DFT results

| Formula | System | Method | Remark | Lattice parameter along the a axis [angstrom] | Unit-cell edge length b [angstrom] | c-axis lattice constant [angstrom] | V/f.u. [Å^3] | Average inter-octahedral bond angle at the shared anions [degrees] |
|---|---|---|---|---|---|---|---|---|
| 8-formula-unit BaZrO3 perovskite supercell with 1 Al substituted for Zr and 1 F for O | lowest-energy config. found, stress = 0, SG P4, pseudocubic a ≤ b ≤ c | PBEsol | not checked against measurements; its symmetry isn't settled | 4.134 | 4.134 | 4.179 | 71.41 | 174.3 |